DFT results

r2SCAN+rVV10 run on α-cristobalite SiO2(101) with 4.9 single silanols per nm², band of the Si-O stretch of OH bonded to Si (the lower in wavenumber of 2 such; one mode per cell) at the reacting site after the step O-SiMe3* + ZnEt2 → O-ZnEt* + SiMe3Et (earlier: SiMe3(NMe2) binds at O-H and loses NMe2 as HNMe2), 1.6 nm² cell (remark: not checked against measurements; the product may have lower forms) finished: infrared intensity per cell for polarization perpendicular to the surface = 88 km/mol